Q: What does r2SCAN meta-GGA give for the Mössbauer hyperfine parameters of 119Sn in Ca3Ag2Sn3 in No. 63?
A: The ⟨δ⟩ relative to CaSnO3 or SnO2 is 1.93 mm/s.